Cd3Be5Te8 (R3m) / PET-MAD-S 1.6 (machine-learned potential) / incompressibility: 46 GPa
Cs2KVBr6 (Fm-3m), on the lattice of Cs2KVCl6 / AM05 / spin polarization near EF: 100 % / largest local magnetic moment (spin contribution): 1.982 Bohr magnetons
Au2GaAsSe4 (No. 82) / SCAN+rVV10 / strong-absorption onset (α = 10 μm⁻¹): 1.115 eV / power reflection coefficient at 589 nm: 40.79 % / refractive index n (λ = 589 nm): 2.956 / extinction coefficient at 589 nm: 2.078 / refractive index n (λ = 193 nm): 1.977 / extinction coefficient at 193 nm: 1.877
Tl3NbO4 (No. 121) / BEEF-vdW / volume: 24.4 Å^3/atom